DFT results

formula & symmetry & theory & remark & total energy with respect to the P63/m structure [meV per atom] \\
\hline
γ-trisilicon tetranitride & - & PBEsol & - & 78.21 \\
cubic trigermanium tetranitride (Ge₃N₄) & I4̄3d & PBE & doubtful: it includes the strain energy of another functional's geometry & 56.51 \\